First-principles data

1. Zr6C2O (P-31m): HSE06 hybrid DFT formation energy -1.10 eV atom⁻¹
2. HgSc2Se4 (mercury scandium selenide) (P-42m), in the HgGa2Se4 lattice: HSE06 hybrid DFT theoretical bandgap 1.52 eV
3. Lu3ScS8 (lutetium scandium sulfide) (P1): vdW-DF2 atomic volume 22.8 Å³/atom
4. MnAl4 intermetallic (Im-3m): MVS total magnetic moment per atom 0.00 μB per atom
5. ThLi2GeS4 (P2/m): DFT (PBEsol) formation energy -1.31 eV atom⁻¹
6. Ba2TaVN6 (barium tantalum vanadium nitride) (Amm2): HSE12s theoretical bandgap 0.75 eV
7. CaLaIn4 intermetallic (Imm2), uniaxial [100] strain of -1%: HSE06 hybrid DFT mean density of states in a window of roughly ±0.2 eV centred on EF 0.432 states/eV per atom, strain energy 0.599 meV atom⁻¹, uniaxial stress (tension positive) -0.663 GPa
8. KAlSnO4 (potassium aluminum tin oxide) (I-4): SOGGA11 electron effective mass 0.57 m₀
9. HfPtAuCu (I-4m2): HSE06 hybrid DFT mean density of states in a window of roughly ±0.2 eV centred on EF 0.288 states/eV per atom, Fermi-surface average of vF 3.473 10⁵ m/s
10. SbOF (Pna2_1): PBEsol+D3(BJ) theoretical smallest direct gap 3.742 eV
11. Sc3Pt2Mg (P4/mmm): MS1 formation energy -0.91 eV atom⁻¹
12. SrY2Se4 (strontium yttrium selenide) (Fd-3m): PET-OMAD-S (machine-learned potential) (remark: without LO-TO splitting) highest phonon wavenumber at q = 0 (without LO–TO splitting) 208 cm⁻¹